Calculated properties

At the r2SCAN with HSE06 band edges level, V on Ge's site in KGeO(PO4) (Pna21) (site 4a at 0.13 0.5 0.56, in the growth that favours it most) (remark: further charges may be stable) shows a ΔE_f(q = 0) with the Fermi energy at the VBM of -0.02 eV.

At the r2SCAN level, CaBiB2O6 (R-3, rhombohedral) shows a conduction-band effective mass of 2.00 m_0.

According to r2SCAN+SOC, BaYCuTe2S (Cmcm) (remark: The undoped crystal's own electrons and holes change the coefficient by 10 μV/K or more up to 10¹⁹ per cm³ at 900 K, and the second set's often at heavier doping and lower temperature too. Those values hang on the gap, and on giving electrons and holes the same relaxation time. r2SCAN usually makes a gap too narrow. HSE06 gives these bands a gap of 1.06 eV) has a conductivity-to-relaxation-time ratio (undoped, a direction, 300 K) of 3.4e-06 ×10¹⁸ per Ω m s and a σ_bb/τ at zero doping and T = 300 K of 1.6e-06 ×10¹⁸ per Ω m s.

At the r2SCAN+SOC level, CuGdOTe (P4/nmm, tetragonal) shows a Gd orbital moment for magnetization along the c axis of 0.021 μ_B and a m_orb(Gd) for M ∥ a of 0.020 μ_B.